Computed values

Q: What does DFT-r2SCAN give for Gd<sub>8</sub>Al<sub>7</sub>SbO<sub>24</sub>(02-1) (space group #2)?
A: The γ<sub>surf</sub> is 1.20 J m⁻².